Calculated properties

We ran DD-r2SCAN on As on the Si site paired with O on the C site (As_Si–O_C) in 4H-SiC (in its lowest form at each charge) (remark: not checked against measurements) and found that its defect relaxation volume in charge state +2 at EF = E_VBM is 3.1 Å^3, its Ω_rel for q = +2 with EF at the conduction-band minimum is 4.1 Å^3, its sensitivity of the defect formation energy to biaxial tensile strain in the (001) plane, charge state +2, electron chemical potential at the VBM is -202 meV/%, its strain derivative of the defect formation energy for uniaxial stress along [100] (tensile strain positive), charge state +2, EF at the VBM, minimum over defect orientations is -120 meV/% and its formation energy change per unit tensile strain under [100] uniaxial stress, highest value over orientations, q = +2, EF at the valence band maximum is -1 meV/%.